Calculated properties

compound; space group; case; measured; functional; remark; result
K2LiSb3O9; P-3; -; -; r2SCAN meta-GGA; -; formation energy per atom -1.78 eV atom⁻¹
Al2WN4; P63/mmc; -; -; r2SCAN meta-GGA; -; "mass per unit volume 6.91 g/cm3; energy relative to competing phases 260 meV/atom; cohesive energy Ec 5.78 eV atom⁻¹"
V3In2Sn5; Cmmm; -; -; r2SCAN meta-GGA; -; formation energy per atom -0.05 eV atom⁻¹
indium bismuthide; F-43m; -; -; r2SCAN+rVV10; -; "shear elastic modulus 17 GPa; E 44 GPa"
KOsBeH7; P4122; -; -; r2SCAN meta-GGA; -; net magnetic moment μ 0.00 μ_B/atom
LiB3C3N2; Pnma; -; -; SCAN; -; net magnetic moment μ 0.00 μ_B/atom
Lu6CdSnO12; R3; -; -; HSE06 hybrid DFT; -; volume 13.4 Å³ per atom
Cr3HfV2Te6; P-31m; -; -; r2SCAN+rVV10; -; "mass per unit volume 7.04 g/cm3; energy relative to competing phases 103 meV/atom; cohesive energy Ec 4.04 eV atom⁻¹; DOS at the Fermi level 0.28 per eV per atom"
(331)-oriented ScPtZn2 surface; Fm-3m; -; -; r2SCAN meta-GGA; -; γ_surf 1.49 J m-2
NaRuO2F2; P-42_1c; -; -; a study of an altermagnet's splitting in HSE06 (with r2SCAN's k-mesh correction); from a coarse k-mesh; HSE06-calculated average altermagnetic (AM) splitting of opposite-spin bands 0.143 eV
(10-10)-oriented Ni4RhIn surface; P3m1; -; -; r2SCAN meta-GGA; -; γ_surf 1.68 J m-2
Y9C; R-3m; no spin; -; r2SCAN meta-GGA; -; formation energy per atom -0.04 eV atom⁻¹
zirconium titanate; C2/m; -; ZrTiO4 (orthorhombic, Pbcn): density = 5.15 g/cm³ (theoretical density from unit cell); r2SCAN meta-GGA; -; "mass per unit volume 4.21 g/cm3; energy relative to competing phases 44 meV/atom; cohesive energy Ec 7.11 eV atom⁻¹"
Mg2CrO4; Fd-3m; (100) surface; -; r2SCAN meta-GGA; -; electron work function 5.57 eV
Fe3BeSi2; P-3m1; -; -; DFT (PBEsol); -; "shear elastic modulus 144.9 GPa; E 365 GPa"
LiNi2Fe2ScO4(BO3)2; Pbam; -; -; r2SCAN+U; -; mass per unit volume 4.39 g/cm3